Calculated properties

The reaction HfCp(NMe2)3 → Hf(C5H5)(NMe2)2* + NMe2* (HfCp(NMe2)3 = (cyclopentadienyl)tris(dimethylamido)hafnium) on hydroxyl-covered (1̄11) face of monoclinic-phase HfO₂ with 2.3 singly coordinated and 2.3 bridging OH species per nm² (1.31 nm² cell) was studied in r2SCAN+rVV10 (remark: this method missed its lab check on barriers), where its activation barrier from the adsorbed state equals 0.50 eV and its transition-state energy referenced to the reactants at infinite separation equals -1.00 eV.